Calculated properties

## cubic Cu3 Ti1 (space group Pm3̄m)
DFT-HSE06 results
remark: doubtful
highest zone-centre vibration of the computed cell: 245.2 cm⁻¹

## zinc-blende Sn₀.₅Ge₀.₅
GFN1-xTB (tight binding) results
highest zone-centre vibration of the computed cell: 229.2 cm⁻¹

## orthorhombic K1 Rb1 Se2 Zn1 (space group Ima2)
DFT-r2SCAN results
highest zone-centre vibration of the computed cell: 220.0 cm⁻¹
energy of mixing from K2ZnSe2 and Rb2ZnSe2 in the Ibam structure: 4.232 meV/atom

## tetragonal ordered Mg₀.₅Hg₀.₅Si₀.₅Ge₀.₅As₂ (space group I4̄)
DFT-HSE06 results
highest zone-centre vibration of the computed cell: 387.9 cm⁻¹
energy of mixing from MgHgSi2As4 and MgHgGe2As4 in the I-4 structure: -0.119 meV/atom

## Zn3CdAs8 (space group P-3m1)
DFT-PBEsol results
highest zone-centre vibration of the computed cell: 201.5 cm⁻¹
energy of mixing from CdAs2 and ZnAs2 in the P-3m1 structure: 9.627 meV/atom

## monoclinic Al2 Cu3 Ga1 S6 (space group C2/m)
DFT-HSE06 results
highest zone-centre vibration of the computed cell: 457.0 cm⁻¹
energy of mixing from CuGaS2 and CuAlS2 in the R-3m structure: 1.284 meV/atom

## tetragonal Ge1 Mn1 Rb2 S4 (space group I4̄2m), on the lattice of Rb2MnSnS4
DFT-HSE06 results
highest zone-centre vibration of the computed cell: 389.9 cm⁻¹
largest spin moment on one atom: 4.549 μB

## orthorhombic Al1 Ga1 Mg1 O4 (space group Cmc2₁)
PBE0-1/3 results
highest zone-centre vibration of the computed cell: 797.9 cm⁻¹
energy of mixing from MgAl2O4 and MgGa2O4 in the Cmcm structure: 6.024 meV/atom

## orthorhombic Al1 O4 Sb1 (space group Cmmm)
SevenNet-l3i5 (machine-learned potential) results
highest zone-centre vibration of the computed cell: 761.4 cm⁻¹

## cubic inverse perovskite Sr₃GeO
DFT (LDA) results
highest zone-centre vibration of the computed cell: 374.2 cm⁻¹

## triclinic O16 Sn7 Zr1 (space group P1)
DFT-PBEsol results
remark: doubtful: the cell isn't fully relaxed
highest zone-centre vibration of the computed cell: 716.9 cm⁻¹
energy of mixing from ZrO2 and SnO2 in the Pbca structure: 6.593 meV/atom

## orthorhombic ordered Zn₀.₂₅Hg₀.₇₅S (space group Amm2)
DFT-r2SCAN results
highest zone-centre vibration of the computed cell: 311.3 cm⁻¹
energy of mixing from ZnS and HgS in the P42/mnm structure: 21.35 meV/atom

## monoclinic Bi2 Se2 Te1 (space group Cm)
rVV10 results
highest zone-centre vibration of the computed cell: 155.1 cm⁻¹

## tetragonal Ga2 Te3 (space group I4₁md)
DFT-r2SCAN results
highest zone-centre vibration of the computed cell: 254.0 cm⁻¹

## HGaO2 (space group Cmc21)
r2SCAN+rVV10 results
highest zone-centre vibration of the computed cell: 3191 cm⁻¹

## cubic inverse perovskite Ca₃SiO
BEEF-vdW results
highest zone-centre vibration of the computed cell: 380.3 cm⁻¹

## Zr2TeSe3Cl4 (space group Cm)
rVV10 results
highest zone-centre vibration of the computed cell: 286.8 cm⁻¹
energy of mixing from ZrSe2Cl2 and ZrTe2Cl2 in the C2/m structure: -7.016 meV/atom

## triclinic ordered AlTeBr₀.₅I₀.₅ (space group P1)
r2SCAN+D3(BJ) results
highest zone-centre vibration of the computed cell: 440.3 cm⁻¹

## monoclinic ordered In₂Se₁.₅S₁.₅ (space group Cm)
optPBE-vdW results
highest zone-centre vibration of the computed cell: 276.2 cm⁻¹

## rhombohedral I1 O3 Rb1 (space group R3c)
DFT-PBEsol results
remark: doubtful: it relaxed to a cell whose proportions differ from the given one's by over 8%
highest zone-centre vibration of the computed cell: 759.4 cm⁻¹

## CaGaAlSe4 (space group Cmcm)
DFT-r2SCAN results
highest zone-centre vibration of the computed cell: 386.3 cm⁻¹

## tetragonal ordered CuIn₀.₅Al₀.₅Se₂ (space group I4̄)
DFT-HSE06 results
highest zone-centre vibration of the computed cell: 349.0 cm⁻¹

## trigonal Cd6 S1 Se5 (space group P31m)
DFT-PBEsol results
highest zone-centre vibration of the computed cell: 264.7 cm⁻¹
energy of mixing from CdS and CdSe in the P63mc structure: 1.689 meV/atom

## tetragonal Ag2 Mn1 S4 Sn1 (space group I4̄2m)
MACE-MPA-0 (machine-learned potential) results
highest zone-centre vibration of the computed cell: 356.1 cm⁻¹

## orthorhombic Se1 Zr2 (space group Cmcm)
PET-MAD-S 1.6 (machine-learned potential) results
highest zone-centre vibration of the computed cell: 228.7 cm⁻¹

## rhombohedral Ag1 Gd1 O2 (space group R3̄m)
DFT-r2SCAN results
highest zone-centre vibration of the computed cell: 599.1 cm⁻¹
largest spin moment on one atom: 6.915 μB

## orthorhombic Cu2 Ni1 (space group Cmcm)
PET-OMat-S (machine-learned potential) results
highest zone-centre vibration of the computed cell: 268.8 cm⁻¹

## rhombohedral ordered Cd₀.₅Zn₀.₅Al₀.₅In₁.₅O₄ (space group R3m)
Hartree-Fock results
highest zone-centre vibration of the computed cell: 750.7 cm⁻¹

## CaHN (space group Ama2)
DFT-PBEsol results
highest zone-centre vibration of the computed cell: 3145 cm⁻¹

## CuAg2Sn (space group C2/m)
PET-OMAD-S (machine-learned potential) results
highest zone-centre vibration of the computed cell: 181.2 cm⁻¹

## monoclinic ordered Hf₀.₅Zr₀.₅S₂ (space group P2/m)
PET-MAD-S 1.6+D3(BJ) (machine-learned potential) results
highest zone-centre vibration of the computed cell: 343.0 cm⁻¹
energy of mixing from HfS2 and ZrS2 in the R-3m structure: -1.001 meV/atom

## BaPtAs (space group P-6m2)
PET-MAD-S 1.6 (machine-learned potential) results
highest zone-centre vibration of the computed cell: 205.5 cm⁻¹